[r2SCAN+rVV10] tetragonal barium lanthanum gold oxide (Ba2LaAu3O6) in P4/mmm (remark: doubtful: it includes the strain energy of another functional's geometry): formation enthalpy = -1.79 eV atom⁻¹
[DFT-PBEsol] orthorhombic ZnCdGeO4 in Pmma (remark: doubtful: it includes the strain energy of another functional's geometry): formation enthalpy = -1.44 eV atom⁻¹